formula & system & functional & remark & energy of mixing from TaS2 and PtS2 as such sheets [meV/atom] \\
\hline
TaPt$_{3}$S$_{8}$ & freestanding sheet & DFT-PBE & doubtful: the cell and its end members may not have kept one structure & 92.43 \\